Computed values

- In₅Pd₁₁ [P2/m, monoclinic]: r²SCAN plasma frequency 3.85 eV, rms Fermi velocity 6.47 ×10⁵ m/s, resistivity times mean free path 22.5 ×10⁻¹⁶ Ω m², lowest plasma frequency 3.60 eV, highest plasma frequency 4.26 eV, resistivity times mean free path along best axis 20.0 ×10⁻¹⁶ Ω m²
- Ag₂BiBr₆Rb [R3, rhombohedral]: r2SCAN shifted to the HSE06 gap + spin-orbit coupling theoretical onset above band gap 0.04 eV, onset of direct absorption at 10 per μm 3.17 eV, direct absorption at 589 nm 0.00 per μm, efficiency of an ideal solar cell 0.5 μm thick by direct absorption 12.3 %
- BaCr₄Mn₃O₁₂ [Im-3, cubic]: r2SCAN+U formation energy -2.29 eV per atom
- BeSe₄SnTl₂ [I-4, tetragonal]: r2SCAN+rVV10 shifted to the HSE06 gap refractive index at long wavelengths 2.88, electronic permittivity 8.28, refractive index at 589 nm 3.34, birefringence at long wavelengths 0.359, birefringence at 589 nm 0.500, onset of direct absorption at 1 per μm 2.50 eV
- Li4Nb3V3Sb2O16 [Cm]: r2SCAN+U net spin moment (with spin-orbit coupling) 2.00 μB per formula unit
- Cd₂FeNpO₆ [P-1, triclinic]: r2SCAN+U theoretical band gap 0.77 eV
- SrCoNiAs2 [I-4m2]: r²SCAN mean Bader basin volume (Sr) 18.4 Å³, mean Bader basin volume (Co) 13.2 Å³, mean Bader basin volume (Ni) 13.4 Å³, mean Bader basin volume (As) 23.2 Å³
- ordered Ag₂Te₀.₅S₀.₅ [C2/c, monoclinic]: r²SCAN mean Bader basin volume (Ag) 21.0 Å³, mean Bader basin volume (Te) 30.6 Å³, mean Bader basin volume (S) 21.4 Å³
- Ni₂O₈P₂Sr [P-1, triclinic]: HSE sizes of the largest moments within atomic spheres (Ni) 1.72 μB
- Ge₂La₅Ni [Pbam, orthorhombic]: r²SCAN nearest neighbours (La–Ni) 2.79 Å, nearest neighbours (La–Ge) 3.16 Å
- Pt₅V₂W [Pbam, orthorhombic]: r²SCAN nearest neighbours (V–Pt) 2.71 Å, nearest neighbours (Pt–Pt) 2.72 Å, nearest neighbours (W–Pt) 2.72 Å
- FeMoNiRh [I-4m2, tetragonal]: r²SCAN states at the Fermi level 0.57 per eV per atom